Computed values

Within DFT (r2SCAN), a neutral vacant Sn site (next to 5 Se and 1 Te) in Sn3Ge3Se5Te (#1) (36-atom simulation cell) is found to have a mean radial shift ⟨Δr⟩ of the defect's first neighbours (negative if inward) of 0.069 Å and a largest host-atom relaxation distance of 0.349 Å.
Within r2SCAN+D3(BJ)-ATM, a neutral Ru-on-Al antisite defect (site 3 of 6) in Al6Cu2RuW (#38) (30-atom simulation cell) is found to have an average DOS within approximately ±0.4 eV of the Fermi level of 0.395 states/eV per atom.